{"compound": "α-Al2O3", "space_group": "R-3c", "system": "interstitial Rh, charge +1, spin 1, about S6 symmetry, nucleus: Al with 6 O at 1.85 to 1.97 Å, 6.61 Å from the atom with the most spin, mean of 6 alike", "method": "DD-PBE0 on HSE06 geometries", "remark": "the isotropic part lacks core polarization", "²⁷Al Fermi contact coupling A_iso [MHz]": 0.38, "²⁷Al dipolar hyperfine coupling b (A_∥ = a_iso + 2b) [MHz]": 0.10}
{"compound": "acac* → CH3C(O)CC(CH3)O* + H* step on the Co/Si-terminated (110) facet of CoSi2", "system": "acac: acetylacetonate", "method": "harmonic transition-state theory on rev-vdW-DF2", "remark": "this method missed its lab check on barriers", "200 °C forward rate constant, log10(k/s⁻¹)": 8.0, "300 °C forward rate constant, log10(k/s⁻¹)": 9.1, "400 °C forward rate constant, log10(k/s⁻¹)": 9.8}
{"compound": "non-crystalline In–Ga–Zn oxide with [In]:[Ga]:[Zn] = 3:2:1", "system": "O atom (neighbours Ga at 1.79 Å (which has 4 O), Zn at 2.01 Å (5 O), In at 2.06 Å (5 O)), sample 6, generated by quenching, no defect introduced, smeared by 1 eV, energy axis anchored to the peak position measured for ZnO", "method": "r²SCAN with a full core hole", "remark": "not checked against measurements; a learned potential made the glass", "O K-edge XANES peak height (absolute cross section, peak 1 of 4) [Mb]": 0.94, "σ_peak (O K-edge, 2nd of 4 peaks) [Mb]": 0.91, "peak absorption cross section σ_peak at the oxygen K edge (3rd peak out of 4) [Mb]": 0.55, "peak absorption cross section σ_peak at the oxygen K edge (4th peak out of 4) [Mb]": 0.39}
{"compound": "Cu", "space_group": "Fm-3m", "system": "substitutional Mg-Mg pair on Cu sites, 108-site supercell, pair separation 2.71 Å, lattice-site separation 2.53 Å, 4 common host neighbors", "method": "r2SCAN meta-GGA", "V_rel(pair) − ΣV_rel(isolated defects) [Å3]": 1.2, "largest displacement among the host lattice atoms [Å]": 0.08, "Bader charge on Mg [e]": 1.52, "minimum Mg-Cu distance [Å]": 2.52, "distance of the magnesium atom from its nominal lattice position [Å]": 0.09}
{"compound": "gas-phase reaction MoCp2 + Si(OH)(CH3)(OSiH3)2 → MoH(OSi(CH3)(OSiH3)2)Cp2", "system": "second reactant: a molecular model of a silanol beside a methyl; surface modeled: a low-k organosilicate", "method": "ωB97X-D3(BJ)", "separation in the product of the hydrogen and oxygen atoms whose bond was cleaved [Å]": 2.46, "Mayer bond index for the cleaved H-O bond in the product": 0.00, "new Mo–H bond length in the product [Å]": 1.66, "Mo-H Mayer BO (bond formed, product)": 0.82, "new Mo–O bond length in the product [Å]": 2.07, "Mo-O Mayer BO (bond formed, product)": 0.62}
{"compound": "oxygen vacancy with incorporated nitrogen near the interface between amorphous HfO2 and the amorphous In3GaZn2O8 beneath it", "system": "within non-crystalline In3GaZn2O8, 0.5 Å from interface no. 2", "method": "r2SCAN meta-GGA", "remark": "one site in one model; the glass itself may hold the carrier; includes a wider rearrangement of the stack; the same calculation in HSE06 missed its lab check", "E(+4/+1) − E_V, with E_V of amorphous In3GaZn2O8 [eV]": 0.55}
{"compound": "monoclinic HfO2", "space_group": "P2_1/c", "system": "calcium dopant on a hafnium site next to an oxygen-site vacancy, O site with 3 Hf ligands, mean bond length 2.08 Å, net spin moment 0 μB when the charge is +2 and 1 μB when it is +1, metastable geometry at charge +1", "method": "HISS", "remark": "one charge is never the lowest (negative U); the host also self-traps holes; such values missed their lab check", "vertical emission energy for radiative capture of a hole by the defect in charge state +1 [eV]": 3.24, "vertical absorption energy for exciting a valence band electron to the defect at charge +2 [eV]": 5.77}
{"compound": "short-circuited ZrB2(0001)/HfO2(001)/ZrB2(0001) capacitor with a polar Pca2_1 film and B-terminated electrodes", "system": "thickness 8 cation planes, AlB2-structured ZrB2 strained in plane to the ferroelectric, atomically sharp interfaces, monodomain, polarization with respect to the cubic fluorite phase", "method": "PBEsol on r²SCAN+rVV10 geometries", "remark": "the same calculation in HSE06 missed its lab check", "conduction-band offset from the electrode Fermi level (P toward the interface) [eV]": 3.12, "p-type SBH (polarization into the interface) [eV]": 1.38}
{"compound": "non-crystalline In–Ga–Zn oxide with [In]:[Ga]:[Zn] = 1:4:1", "system": "Ga atom (bonded to 4 O at 1.81 to 1.90 Å) (the higher in coupling of 2 such), melt-quench model no. 5, without defects", "method": "r2SCAN meta-GGA", "remark": "such values missed their lab check; a learned potential made the glass", "⁷¹Ga C_Q [MHz]": 16.9, "EFG asymmetry parameter η": 0.41}
{"compound": "amorphous In-Ga-Zn oxide (In:Ga:Zn = 2:1:3)", "system": "Zn atom (bonded to 4 O; 2.49 Å from the defect) at interstitial H (charge -1; as H on metal; nearest metals Zn at 1.7 Å, Zn at 1.9 Å, Zn at 2.5 Å, Zn at 2.8 Å and Zn at 3.1 Å)", "method": "r2SCAN meta-GGA", "remark": "such values missed their lab check; a learned potential made the glass; usually not the lowest form at this charge; includes a lasting rearrangement of the glass", "QCC C_Q for Zn-67 [MHz]": -15.8, "EFG asymmetry parameter η": 0.88}
{"compound": "TaN", "space_group": "P-62m", "system": "ε polymorph", "method": "r2SCAN meta-GGA", "QTAIM atomic charge of N surrounded by 5 Ta [e]": -1.69, "QTAIM atomic charge of Ta surrounded by 6 N [e]": 1.89, "QTAIM atomic charge of Ta surrounded by 3 N [e]": 1.28}
{"compound": "formation of Ru(C6H6)* and chd* from Ru(C6H6)(chd)* on the Ru(10-11) facet", "system": "chd: 1,3-cyclohexadiene", "method": "harmonic transition-state theory on RPBE//rev-vdW-DF2", "remark": "the path may rise further; only an estimate, as no saddle converged", "200 °C forward rate constant, log10(k/s⁻¹)": -1.9, "300 °C forward rate constant, log10(k/s⁻¹)": 0.7, "400 °C forward rate constant, log10(k/s⁻¹)": 2.6, "log10 of the reactive sticking coefficient at 300 °C": -16.3}
{"compound": "HfF4(100) carrying one additional HfF4 formula unit", "system": "ligand transfer F* + Sn(acac)2 → acac* + SnF(acac), which hands acac to the added Hf atom (originally bonded to 6 F), 1.52 nm² surface cell", "method": "r²SCAN+rVV10", "length of the newly formed O-Hf bond in the product [Å]": 2.04}
{"compound": "2-atom Mn cluster on the Ir(111) surface", "system": "putative global minimum, unreacted with the surface", "method": "DFT (PBEsol)", "remark": "the same calculation in r2SCAN+rVV10 missed its lab check", "energy released per atom when isolated adatoms aggregate into the cluster (positive if exothermic) [eV]": 0.01, "adatom detachment energy (one atom, final state an isolated adatom) [eV]": 0.02, "cohesive energy per atom of the adsorbed cluster, including its bonding to the surface, vs. free atoms (positive = bound) [eV]": 4.21}
{"compound": "B3 AlSb", "system": "niobium dopant on an aluminum site", "method": "r²SCAN+rVV10 with HSE06 band edges", "remark": "a further charge may be stable", "most positive stable charge state [e]": 1}
{"compound": "additional ruthenium atom in the amorphous CaMgSi2O6 matrix", "system": "-1 charge state, Fermi level at the middle of the gap, averaged over supercells using the most stable site in each", "method": "DD-PBE0 on r²SCAN geometries", "remark": "not checked against measurements; a learned potential made the glass", "solution energy relative to a free ruthenium atom [eV]": 0.03}
{"compound": "α-cristobalite SiO2(101) with a single-silanol density of 4.9 nm⁻²", "system": "band of the C-H stretch of CH3 bonded to N (mixed with the antisymmetric C-H stretch of CH3 bonded to N; the higher in wavenumber of 2 such; one mode per cell) at the reacting site after the step La-O-H* + Hf(NMe2)4 → La-O-Hf(NMe2)3* + HNMe2 (earlier: LaCp3 binds at O-H and loses Cp as CpH, then H2O replaces the grafted group's Cp with OH, releasing CpH (twice)), cell area 1.6 nm²", "method": "r²SCAN+rVV10", "remark": "other bonds also changed, which the equation doesn't show; the product may have lower forms", "mean bond distance of the stretching bonds [Å]": 1.101, "Cartesian spring constant between the bonded atoms along the internuclear axis [eV/Å²]": 27.5}
{"compound": "4H-SiC", "system": "beryllium dopant on a silicon site next to a titanium dopant on a silicon site, 4H polytype, charge 0, spin 1, on the hexagonal site of Si and the quasi-cubic site of Si, about Cs symmetry, nucleus: Si with 4 C at 1.86 to 1.90 Å, 1.86 Å from the atom with the most spin, mean of 2 alike", "method": "PBEsol on HSE06 geometries", "remark": "the isotropic part lacks core polarization", "isotropic part of the ²⁹Si hyperfine tensor [MHz]": 8.21, "²⁹Si dipolar hyperfine coupling T (A∥ = a_iso + 2T) [MHz]": 0.13}
{"compound": "low-density a-InGaZnO4 model with ρ = 4.75 g·cm⁻³", "system": "Ga atom (bonded to 4 O; 1.68 Å from the defect) at an O vacancy (charge +2; the missing O was bonded to 2 Ga and 2 Zn; nearest metals Ga at 1.7 Å, Zn at 2.1 Å, Ga at 2.5 Å, Zn at 2.7 Å and Ga at 3.1 Å)", "method": "LAK on r²SCAN geometries", "remark": "such values missed their lab check; a learned potential made the glass; includes a lasting rearrangement of the glass", "⁷¹Ga C_Q [MHz]": 15.9}
{"compound": "zinc-blende GaP", "space_group": "F-43m", "system": "Zn on Ga's site next to interstitial H, charge 0, atom: Zn with 1 H at 1.89 Å and 3 P at 2.29 Å, part of the defect", "method": "HSE06 ΔSCF on r²SCAN geometries", "remark": "such values missed their lab check, which had only other elements; one k-point can split like atoms by about 0.3 eV", "ΔE_B(Zn 2p) relative to Zn_Ga (q = -1) [eV]": 0.97}
{"compound": "amorphous Hf2Si2O5N2", "system": "reaction Hf-O + NH3 → Hf-NH2 + H-O of one molecule with one Hf-O bond, at one 1.96 Å bond picked for a low product, with the attacked Hf bonded to 6 O, and the leaving O to 2 Hf at an angle of 147° to the bond", "method": "r²SCAN on r²SCAN+rVV10 geometries", "remark": "the same calculation in r2SCAN+rVV10 missed its lab check on reaction energies; a learned potential made the glass; other bonds change too; the search is unsure in glasses with a metal; the attacked bond doesn't fully break", "energy change on reaction, starting from the free gas and the gas-free glass (negative when favoured) [eV]": -1.25}
{"compound": "HfO2 in the antipolar Pbca phase with La substituting on 6.25% of cation sites and O-site vacancies on 1.56% (compensating) plus 1.56% (uncompensated) of O sites", "system": "fully relaxed Hf30La2O62 supercell, one special quasi-random structure", "method": "r²SCAN+rVV10", "effective coordination number of La": 6.1, "average bond length of La [Å]": 2.410, "effective coordination number of Hf": 6.7, "average bond length of Hf [Å]": 2.132, "effective coordination number of O": 3.4, "average bond length of O [Å]": 2.135}
{"compound": "amorphous Nb2O5", "system": "reaction Nb-O + NH3 → Nb-NH2 + H-O of one molecule with one Nb-O bond, at one 2.01 Å bond picked as typical, with the attacked Nb bonded to 5 O, and the leaving O to 3 Nb at angles of 105° and 124° to the bond, with the molecule beside it, before it reacts", "method": "r²SCAN+rVV10", "remark": "a learned potential made the glass; other bonds change too", "distance of the departing oxygen atom from the attacked niobium atom [Å]": 2.02, "Nb–N distance (attacked atom to the molecule's N) [Å]": 3.22, "distance of the transferred hydrogen atom from the molecule's nitrogen atom [Å]": 1.02, "separation between the departing oxygen and the hydrogen being transferred [Å]": 2.04}
{"compound": "Mg substituting for Al at the Σ5 (310)[001] symmetric tilt grain boundary in θ-CuAl2", "system": "1.1 solute atoms per nm²", "method": "RPBE", "remark": "not checked against measurements; may include another fault beside the boundary", "segregation energy from the same sort of site in bulk CuAl2 (negative if bound) at the most stable site [eV]": -0.36}
{"compound": "gaseous CuCl(NCMe)", "system": "name: (acetonitrile)chlorocopper", "method": "CCSD(T)//ωB97X-D3(BJ)", "remark": "not checked against measurements", "VDE of the rearranged anion [eV]": 2.43}
{"compound": "NiSi", "space_group": "Pnma", "system": "antimony dopant on a nickel site", "method": "RPBE on r²SCAN geometries", "remark": "not checked against measurements", "solution energy of Sb relative to bulk Sb and bulk Ni [eV]": 4.78}
{"compound": "[VF5(H2O)](aq) + e⁻ ⇌ [VF5(H2O)]⁻(aq)", "method": "ωB97M-V/SMD//B3LYP-D4 with no outer waters and a literature proton hydration energy", "remark": "this method missed its lab check; the method's mean absolute error on like measurements is 0.49 V", "standard-state reduction potential referenced to SHE [V]": 2.61}
{"compound": "reaction of [Hg(NH2OH)(H2O)5]²⁺ with NH2OH in water to give [Hg(NH2OH)2(H2O)3]²⁺ and 2 H2O", "system": "ligand, in any protonation state: hydroxylamine", "method": "r²SCAN-D4/SMD//B3LYP-D4 with no outer waters", "remark": "the same calculation in ωB97M-V/SMD missed its lab check; the method's mean absolute error on like measurements is 10.1 log units", "log stability constant (log₁₀ K) at 25 °C": 9.0}
{"compound": "amorphous In-Ga oxide (In:Ga = 1:2)", "system": "O atom (bonded to 3 Ga; 3.86 Å from the defect) at interstitial H (charge -1; as a hydroxyl; nearest metals Ga at 2.4 Å, Ga at 2.5 Å, Ga at 2.6 Å, Ga at 2.6 Å and In at 2.8 Å)", "method": "r2SCAN meta-GGA", "remark": "not checked against measurements; a learned potential made the glass; metals trap two of the electrons, and in HSE06 such forms are almost never as stable as charge +1; includes a lasting rearrangement of the glass; without the cell's charged background, about 0.2 eV higher per unit of positive charge; with the core hole its sign may differ", "O 1s BE shift (initial state only) vs. mean O BE of the defect-free film [eV]": 0.67, "defect-induced initial-state shift in the O 1s binding energy of the same atom [eV]": -0.11}
{"compound": "SiMe3(NMe2) adsorbed on GaN(0001), with three F for every four top Ga atoms", "system": "coverage 0.95 per nm², intact", "method": "r²SCAN+rVV10", "remark": "the slab has an unscreened polarization field; a bond of the surface opens", "min. d(N–Ga), adsorbate N to surface Ga [Å]": 2.10, "largest change in silicon-nitrogen bond length on adsorption [Å]": 0.165, "largest change in carbon-nitrogen bond length on adsorption [Å]": 0.059, "largest change in silicon-carbon bond length on adsorption [Å]": -0.022}
{"compound": "cubic Y2O3", "space_group": "Ia-3", "system": "platinum at an interstitial site, lowest-energy state along the hop path", "method": "HSE06 hybrid DFT", "remark": "a rival form or path lies close; not checked against measurements", "Ω_rel for q = +2 with E_F at the valence-band maximum [Å3]": 14.0, "V_rel (q = +2, E_F = CBM) [Å3]": 23.3}
{"compound": "a-InZnO (In:Zn = 1:5)", "system": "O atom (bonded to 4 Zn; 3.10 Å from the defect) at an O vacancy holding two H (charge +2; as one H on metal and a hydroxyl; the missing O was bonded to 4 Zn; nearest metals Zn at 1.7 Å, Zn at 2.0 Å, Zn at 2.2 Å, Zn at 2.6 Å and In at 3.1 Å)", "method": "r2SCAN meta-GGA", "remark": "not checked against measurements; a learned potential made the glass; includes a lasting rearrangement of the glass; without the cell's charged background, about 0.2 eV higher per unit of positive charge; with the core hole its sign may differ", "O 1s BE shift (initial state only) vs. mean O BE of the defect-free film [eV]": -0.02, "defect-induced initial-state shift in the O 1s binding energy of the same atom [eV]": 0.10}